GGA-PBEsol predicts that cleavage through a sheet of Mo on Co sites in the (0001) plane of Co [P63/mmc] (4.78 Mo per nm² or 1 per 4 primitive cells of the plane, neutral cell, cut between atomic planes 1.98 Å apart) (remark: not checked against measurements) has a change in the work of rigid separation from the pure host value, per molybdenum atom of 0.17 eV, a theoretical cohesive strength for rigid-block separation of 36.7 GPa and a peak traction change Δσ_max/σ_max,0 relative to the pure crystal of 1.1 %.